DFT results

Within rev-vdW-DF2, BaPbSn$_2$F$_8$ in #12 is found to have a mean interlayer spacing ⟨d⟩ of 7.247 Å.